Within r2SCAN, cubic CoPSe in P213, cubic is found to have a shear modulus of 121.9 GPa and a Young's modulus of 285 GPa.